Calculated properties

crystal  space group  case  functional  work function [eV]  experimental value
FePrLaN2(1 1 0) slab  Pnma  -  DFT-r2SCAN  2.68  -
Ti2CO(10-14) slab  R-3m  -  DFT-r2SCAN  2.71  -
LaSnS  P4/nmm  (112) surface  r2SCAN+rVV10  3.13  -
Na2Pt3Sb  R-3m  (0001) surface  DFT-r2SCAN  3.53  -
IrThSb3(1 0 1) slab  Pbcm  -  DFT-r2SCAN  4.28  -
ZrTe2S  P21/m  (102) surface  r2SCAN+D4  4.59  -
In2Sc6O(3 1 1) slab  Fm-3m  -  DFT-r2SCAN  3.47  -
KCu4Se3  P4/mmm  (001) surface  DFT-r2SCAN  1.90  -
W2TaGeSi5(1 0 0) slab  C2  -  DFT-r2SCAN  4.37  -
TaNiOs  Pnma  (210) surface, no spin  DFT-r2SCAN  4.94  -
AgPt2HfLi2(1 0 3) slab  P4/mmm  -  DFT-PBEsol  3.88  -
Al2Y6BC(1 1 0) slab  Fm-3m  -  DFT-r2SCAN  2.60  -
LiPtAl2  Fm-3m  (110) surface  DFT-PBEsol  3.87  -
In4GeTe5(2 1 1) slab  I4/m  -  r2SCAN+rVV10  4.39  -
β1-AlCu3(1 1 1) slab  Fm-3m  -  DFT-r2SCAN  4.46  -
C49 HfSi2(0 0 1) slab  Cmcm  -  DFT-r2SCAN  4.37  HfSi2 (Cmcm): work function = 4.51 eV (298 K)
ZnScHo(2 0 1) slab  Pnma  -  DFT-PBEsol  3.27  -
Pb5Ca(1 1 3) slab  P4/mmm  -  DFT-r2SCAN  3.65  -
HfTaCN  P-3m1  (01-12) surface  DFT-r2SCAN  3.86  -
IrRh2Te3(10-10) slab  P63/mmc  -  r2SCAN+rVV10  4.79  -
ReTi2Zr6(0 0 1) slab  C2/m  -  DFT-r2SCAN  3.21  -
NiDySb2(1 0 2) slab  P4/nmm  no spin  DFT-r2SCAN  4.44  -
CoTaHf(1 0 0) slab  P4/mbm  no spin  DFT-r2SCAN  3.90  -
Sn3La(10-14) slab  R-3m  -  DFT (LDA)  4.10  -